DFT-PBEsol gives Al-site Cu at the symmetric tilt grain boundary with (101) boundary plane and [010] tilt axis in θ-CuAl$_{2}$ (1 antisite/0.92 nm²) (remark: not checked against measurements; a lower structure of the clean boundary exists) an energy change on moving the solute from a substitutional site in bulk CuAl$_{2}$ to the most stable segregation site of -0.54 eV.